Computed values

With PBE0-D3(BJ), we obtain for the gas-phase reaction WOBr4 → WOBr3 + Br (remark: not checked against measurements) a reaction enthalpy at 298 K of 208.7 kJ/mol and a reaction entropy at 298 K and 1 bar of 158 J/(mol K).
With PBE0-D3(BJ)//ωB97X-D3(BJ), we obtain for gaseous SiF3(O2CH) (name: trifluoro(formato)silane) (remark: not checked against measurements) a vertical ionization energy of 11.85 eV, an adiabatic ionization energy of 11.15 eV, an adiabatic electron affinity of 0.54 eV and an anion vertical detachment energy of 2.70 eV.
With r2SCAN+rVV10, we obtain for Al at the Cu(111)/h-BN interface (coherent, 2 BN layers) (one solute atom per 0.66 nm², matched at 1:1 surface cells, rotated by 0°, BN strained by 0.7% and 0.7%) (remark: not checked against measurements; an idealized interface, with no sites tried inside the BN; may not be fully relaxed; includes a transfer of charge that parted faces wouldn't have) a free-surface segregation energy from a substitutional site in bulk Cu (negative if bound) (solute on the BN fracture surface) of 4.12 eV.
Calculations on the reaction PH3(g) → PH2* + H* (dissociative adsorption) at the two atoms of one dimer (bare Si and bare Si) on bare Si(001)-2×1 surface with one C atom buried just below the reaction site (2.36 nm² cell) with RPBE//r2SCAN+rVV10 (remark: not checked against measurements; the adsorbed state is at another site) yield an adsorption energy before reaction (negative if bound) of -0.67 eV.
With PBEsol + Landauer transport, we obtain for the Ru-rich antiphase boundary formed on (1 1 1) between domains of CsCl-type RuAl displaced by 1/2[1 -1 1] (remark: the same calculation in r2SCAN missed its lab check on pure metals' clean boundaries) a specific resistance of 3.19 fΩ m², a mean electron reflection probability of 81.5 % and a Landauer conductance per area of 0.2554 ×10¹⁵ S/m².
Calculations on the second transition state in the aqueous cleavage of the Si-C bond of Si(OH)3-CH3 (a cluster model of a low-k organosilicate) by F⁻ with NH4⁺ (3 further explicit waters, etchant at 1 mol/L, its parts already together, associative path; at this point: Si-C breaks and H transfer) with B3LYP-D4/C-PCM yield a Si-C distance (bond to the leaving group) of 2.442 Å and a magnitude of the imaginary frequency of 1303 cm-1.
Calculations on isolated Y atom on suspended pristine graphene with r2SCAN+rVV10 (remark: this method missed its lab check) yield a binding energy (at its deepest site, against the free atom, positive if bound) of 1.75 eV, an energy relative to the free atom (at the transition state for passing through) of 7.08 eV, an energy relative to bulk Y (at its deepest site) of 2.59 eV and an energy relative to bulk Y (at the transition state for passing through) of 11.42 eV.
Calculations on O_i in a-In-Ga-Zn-O (In:Ga:Zn = 2:1:1) (at a site where it rests at charge 0 as a peroxide ion, with O bonded to Zn at 2.09 Å, Zn at 2.13 Å, In at 2.36 Å, and O bonded to Ga at 1.95 Å, Zn at 2.08 Å, In at 2.36 Å) with r2SCAN meta-GGA (remark: a learned potential made the glass; not checked against measurements, and a related check on crystals missed; the RPA puts such levels lower in energy; one site in one model; includes a lasting rearrangement of the glass) yield a transition level below conduction band (0/-2) of 0.78 eV.
With DFT (PBEsol), we obtain for the band of the skeletal bend at Hf bonded to three N and O (mixed with the torsion of CH3 bonded to N; skeletal bend at N bonded to two C and Hf; one mode per cell) at the reacting site after the step O-H* + Hf(NMe2)4 → O-Hf(NMe2)3* + HNMe2 on Ge(100)-(2×1) with coadsorbed OH and H (one pair per dimer, all OH along one edge of the dimer row) (1.3 nm² cell) (remark: the product may have lower forms) a harmonic wavenumber of 309 cm-1.
With scalar-relativistic CCSD(T), we obtain for the isolated neutral C–Cl diatomic system (lowest electronic state found, spin-unrestricted) (remark: unlike r2SCAN's) a net number of unpaired spins (0.7 Å apart) of 1.
With r2SCAN+rVV10, we obtain for tetrakis(tert-butoxo)hafnium adsorbed on a full inhibitor layer of (dimethylamino)trimethylsilane (bound by SiMe3(NMe2) → SiC5H14N* + ½ H2; 2.0 per nm²) on clean (110) surface of tungsten (1.48 nm² cell) a shortest distance from the molecule's H to an inhibitor's H of 2.21 Å, a height of the precursor's Hf above the undisturbed layer's top heavy atom of 2.8 Å and a net Bader charge of the adsorbed molecule of -0.01 e.
Calculations on [Al(C2F3O2)(H2O)5]²⁺ dissolved in water (octahedral, singlet, ligand bound by 1 carboxyl O; ligand, in any protonation state: trifluoroacetate) with ωB97M-V/SMD//B3LYP-D4 with no outer waters yield a HOMO energy of -11.464 eV, a LUMO energy (may be a diffuse state) of 0.279 eV, a continuum solvation energy of -1036.0 kJ/mol and a dipole moment (about the center of mass) of 30.59 D.